r²SCAN+rVV10 gives C$_7$H$_8$CuIN$_2$O (P$\bar{1}$, triclinic) a C45 of 0.1 GPa, a C46 of -0.9 GPa and a C56 of 1.3 GPa. r2SCAN meta-GGA gives rhodium diarsenide (RhAs$_2$) (Pnnm, orthorhombic) a C11 of 254 GPa, a C12 of 84.3 GPa, a C13 of 134 GPa, a C22 of 336 GPa, a C23 of 71.5 GPa and a C33 of 167 GPa.